DFT results

Compound, Symmetry, Method, Remark, Energy of mixing from NiSi and NiGe in the P213 structure [meV/atom]
rhombohedral ordered NiSi0.875Ge0.125, R3, OFR2, doubtful: it includes the strain energy of another functional's geometry, 8.247
monoclinic ordered NiSi0.5Ge0.5, P21, HSE06, doubtful: it includes the strain energy of another functional's geometry, 21.21